Computed values

- Ta(CO)4* → Ta(CO)3* + CO* on the N-terminated ε-TaN(10-11) surface: r2SCAN+rVV10//rev-vdW-DF2 (remark: the same calculation in rev-vdW-DF2 missed its lab check) activation barrier relative to the adsorbed reactant 0.40 eV
- asymmetric 46.4° grain boundary (12 -11 5)/(16 -3 -5) (Σ29) in bcc W: LAK + Landauer transport (remark: the same calculation in r2SCAN missed its lab check) specific resistance (resistance × area) 1.73 fΩ m², mean electron reflection probability for incidence from the (12 -11 5) grain 54.6 %, mean electron reflection probability for incidence from the (16 -3 -5) grain 57.2 %, Landauer conductance per unit area 0.3234 ×10¹⁵ S/m²
- orthorhombic Al22Mo5 (#43): r2SCAN+rVV10//rev-vdW-DF2 formation energy -0.3 eV atom⁻¹
- non-crystalline HfO2 with 6.7 surface OH groups per square nanometer, HfCl4 adsorbed on a full inhibitor layer of ethanethiol (bound by EtSH + OH* → C2H5S* + H2O; 3.3 per nm²), less one molecule per cell,, at a gas pressure of 10 Pa, in a 1.19 nm² simulation cell: transition-state theory on r2SCAN+rVV10 (remark: not checked against measurements; one patch of a glass that a learned potential made; with estimated vibrations) common logarithm of the fraction of sites occupied by the intact molecule at equilibrium at 250 °C, disregarding reactions 0.0
- W at the Σ7 (21-30) symmetric tilt boundary about [0001] in hcp Ru, substitutional solute on the Ru site, 3.28 atoms nm⁻²: LAK + Landauer transport (remark: the same calculation in r2SCAN missed its lab check on pure metals' clean boundaries; may not be converged) increase in resistance-area product over the clean boundary 0.132 fΩ m², specific resistance (resistance × area) 0.711 fΩ m², R̄ 51.0 %, Landauer conductance per unit area 0.7178 ×10¹⁵ S/m²
- O vacancy that has trapped two H in amorphous In–Zn oxide of composition In:Zn = 2:1, mean of the values at the individual sites: DFT-HSE06 (remark: a learned potential made the glass; not checked against measurements; the RPA puts such levels lower in energy) (2+/0) charge transition level below the CBM -1.04 eV, (+2/0) charge transition level below the conduction band minimum, after any downhill hop in each charge state -0.99 eV
- amorphous In-Ga-Zn oxide (In:Ga:Zn = 1:2:1), O atom (bonded to 2 Ga and 1 Zn at 1.81 to 1.98 Å), defect-free, quenched sample 4: LAK on r2SCAN geometries (remark: such values missed their lab check; a learned potential made the glass) C_Q(¹⁷O) 4.72 MHz
- α-cristobalite SiO2(101) surface with a single-silanol density of 4.9 nm⁻², reaction O-Mg(C5H5)* + H2O → O-Mg(OH)* + CpH (co-reactant's ligand exchange; following O-H* + MgCp2 → O-Mg(C5H5)* + CpH; the grafted Mg is bonded to one O and one OH of the surface), periodic surface cell, 1.63 nm²: transition-state theory on r2SCAN+rVV10 (remark: this method missed its lab check on barriers; the products lie above the transition state) base-10 logarithm of the rate constant (s⁻¹) at 100 °C, with the adsorbed state as the initial state 5.3, base-10 logarithm of the rate constant (s⁻¹) at 200 °C, with the adsorbed state as the initial state 6.9, base-10 logarithm of the rate constant (s⁻¹) at 300 °C, with the adsorbed state as the initial state 7.9, base-10 logarithm of the rate constant (s⁻¹) at 400 °C, with the adsorbed state as the initial state 8.7
- Ge–Ge scission by HCl in aqueous media (germanium modeled as the GeH2(GeH3)–GeH3 cluster), 3 more waters included explicitly, 1 mol dm⁻³ etchant with its components already associated, proceeds directly with no adduct: ωB97M-V/C-PCM//B3LYP-D4 (remark: this method missed its lab check; ωB97M-V's barriers for Ge and SiGe are far above those from measured etch rates) activation free energy at 25 °C (largest rise from the reactants or any earlier minimum) 152.2 kJ/mol, log₁₀(k_TST/s⁻¹) per bond (25 °C, [preassociated etchant] = 1 M) -13.9
- aqueous [PO2(OH)2]⁻ ion, four-coordinate tetrahedral, total spin 0: ωB97M-V/SMD//B3LYP-D4 with 12 explicit outer waters average total IAO charge on the outer-sphere water molecules -0.20 e
- SiI2N(CH3)2_ads → SiIN(CH3)2_ads + I_ads on silicon-terminated NbSi2(10-12): optB88-vdW//rev-vdW-DF2 (remark: the same calculation in rev-vdW-DF2 missed its lab check) activation barrier relative to the adsorbed reactant 0.25 eV
- Al(CH3)2* on Al/Ni-terminated NiAl(110) precovered with 12.8 Al*/nm², cell cross-section 0.94 nm^2: optB88-vdW//rev-vdW-DF2 (remark: the same calculation in rev-vdW-DF2 missed its lab check on clean surfaces; an adsorbed state may be short-lived) formation energy E_f with respect to solid aluminum and gaseous CH4 and H2 0.55 eV, change in adsorption energy relative to the clean surface (positive = weaker binding) 0.48 eV
- Pd3Pb2As (Cmc21), r2SCAN structure, axes c < b < a: LAK + Boltzmann transport with a constant relaxation time (remark: the same calculation in r2SCAN missed its lab check on Hall coefficients for a constant mean free path) weak-field ordinary Hall coefficient at 295 K with the magnetic field along the a axis -3.41 ×10⁻¹⁰ m³/C, ordinary Hall coefficient R_0 at 295 K in a weak field parallel to b (negative for electron-like carriers) -1.83 ×10⁻¹⁰ m³/C, low-field ordinary R_H (295 K, H ∥ c) -4.42 ×10⁻¹⁰ m³/C, ordinary ⟨R_H⟩ (295 K, B → 0, orientation average) -3.22 ×10⁻¹⁰ m³/C
- reaction 2 Co(EtCp)2(g) + 9 Al(CH3)3(g) + 47/2 H2(g) → Co2Al9(s) + 14 C2H4(g) + 27 CH4(g): r2SCAN+rVV10//rev-vdW-DF2 (remark: this method missed its lab check, putting depositions too far uphill) electronic contribution to the reaction energy -18.72 eV, ΔG_rxn (200 °C, each gas at 1 bar) -18.64 eV, ΔG_rxn (300 °C, each gas at 1 bar) -19.31 eV, ΔG_rxn (400 °C, each gas at 1 bar) -19.84 eV
- O in place of C in the a-HfO2 stack between Ti3AlC(001) electrodes, electrode side of interface 1, 2.0 Å from the interface, 6 Ti neighbours, 7.2×10¹³ /cm²: DFT-r2SCAN (remark: one site in one model; the oxide holds a little charge at the Fermi level; only its sign was checked against measurements) electron Schottky barrier shift (positive if the effective work function rises) -0.01 eV
- gas-phase dissociative ionization e⁻ + GaMe2(AsH3) → GaMe(AsH3) + CH3⁺ + 2 e⁻: CCSD(T)//ωB97X-D3(BJ) (remark: not checked against measurements) reaction threshold energy from thermochemistry at 0 K 11.30 eV
- reaction CoCp2* + O* → Co(cyclo[CCHCHCHCH])(Cp)* + OH* on Co(0001): rev-vdW-DF2 C–H distance in the transition state, breaking bond 1.43 angstrom, H-O bond length in the transition state (forming bond) 1.30 angstrom, ν_imag of the transition state (magnitude, slab frozen) 1451 cm-1, net Bader charge of the adsorbate at the transition state -0.67 e, ZPE(TS) − ZPE(reactant state) -0.16 eV
- the gas-phase ion-pair formation e⁻ + SnH2(OH2) → SnH(OH2)⁺ + H⁻ + e⁻: r2SCAN-D4//ωB97X-D3(BJ) (remark: not checked against measurements) reaction threshold energy from thermochemistry at 0 K 8.36 eV
- a shorted capacitor of wurtzite Al0.67Sc0.33N (0001) between Pt(111) electrodes, 8 cation planes thick, ordered alloy with zigzag chains of the rarer cation, fcc Pt strained to fit the film, abrupt single-domain model, with 1/3 N removed for each outermost cation at its top interface, polarized away from the top interface, at the interface that the polarization points toward: r2SCAN+rVV10 (remark: not checked against measurements) N_contacts/A for Al(film)–Pt(electrode) 10.9 per nm², minimum distance between Al in the film and Pt in the electrode 2.52 angstrom, average Al–Pt contact length (Al in the film, Pt in the electrode) 2.71 angstrom, N_contacts/A for Sc(film)–Pt(electrode) 14.5 per nm², minimum distance between Sc in the film and Pt in the electrode 2.70 angstrom, average Sc–Pt contact length (Sc in the film, Pt in the electrode) 3.13 angstrom
- the gas-phase dissociative electron attachment e⁻ + TiOBr → TiO + Br⁻: r2SCAN-D4//ωB97X-D3(BJ) (remark: not checked against measurements) reaction threshold energy from thermochemistry at 0 K 0.63 eV
- amorphous InGaZnO4 quenched at 3 K/ps, O atom (bonded to 1 In, 1 Ga and 2 Zn; 2.25 Å from the defect) at interstitial H (charge -1; as H on metal; nearest metals Zn at 1.6 Å, Ga at 2.0 Å, Zn at 2.2 Å, Zn at 2.8 Å and Ga at 2.9 Å): HSE06 on r2SCAN geometries (remark: such values missed their lab check; a learned potential made the glass; usually not the lowest form at this charge; the sign means little, as η is near 1) C_Q(¹⁷O) -1.49 MHz
- tetragonal MoSi2 (#139), cleavage along the (103) plane, C11b-type structure, split across a 2.00 Å interlayer gap, exposing molybdenum and silicon on each face: DFT-r2SCAN (remark: r2SCAN probably overstates the clean faces' magnetism) decohesion stress at 1.05 Å opening without atomic relaxation 27.4 GPa, decohesion stress at 1.4 Å opening without atomic relaxation 13.4 GPa, decohesion stress at 1.9 Å opening without atomic relaxation 5.26 GPa, decohesion stress at 2.6 Å opening without atomic relaxation 1.93 GPa, decohesion stress at 3.6 Å opening without atomic relaxation 0.56 GPa
- (Mg_Ti–V_O) defect associate at the 180° domain wall lying in the (100) plane of tetragonal PbTiO3, a and b lattice-matched to SrTiO3, defect complex of charge 0 at fractional coordinates (0.5, 0.5, 0.5) and (0.5, 0.5, 0) of the nonpolar parent phase, one per 65 Å² of wall, flat-wall motion imposed: r2SCAN on r2SCAN+rVV10 geometries (remark: not checked against measurements; the defect partly reverses its neighbours) energy barrier for the DW to step through the point defect, easy direction of motion 0.180 eV, activation energy of the single wall step that crosses the defect, taken in the harder direction 0.187 eV, overall activation energy for the domain wall to cross the defect, easier direction 0.443 eV, overall activation energy for the domain wall to cross the defect, harder direction 0.639 eV
- the intermediate in the aqueous cleavage of the Sn-O bond of Sn(OH)3-OSn(OH)3 (a cluster model of SnO2) by HCl, 3 further explicit waters, etchant at 1 mol/L, its parts already together, a path on which the metal first binds the new group; at this point: with the bond whole and a new group other than water on the metal: ωB97M-V/SMD//B3LYP-D4 Sn-O Wiberg bond order (bond to the leaving group) 0.42, intrinsic atomic orbital (IAO) charge on the Sn center 1.85 e, net atomic charge of the leaving O from IAO population analysis -0.85 e, Wiberg bond index (WBI) for the new Sn-Cl bond 0.65